First-principles data

Ba2O2S2Sn (P21/m, #11) by r²SCAN → theoretical energy gap 2.74 eV